DFT results

When Li4Cu3Cr3Sb2O16 (Cm) is calculated with r2SCAN+U, the plasma frequency is 0.47 eV, the rms Fermi velocity is 0.85 ×10⁵ m/s, the resistivity times mean free path is 211 ×10⁻¹⁶ Ω m², the lowest plasma frequency is 0.34 eV, the highest plasma frequency is 0.54 eV and the resistivity times mean free path along best axis is 171 ×10⁻¹⁶ Ω m².
When Mg<sub>2</sub>La<sub>6</sub>N (Fm-3m, no. 225) is calculated with r2SCAN, the plasma frequency is 2.80 eV, the rms Fermi velocity is 3.28 ×10⁵ m/s, the resistivity times mean free path is 22.6 ×10⁻¹⁶ Ω m² and the spin polarisation of current is 3 %.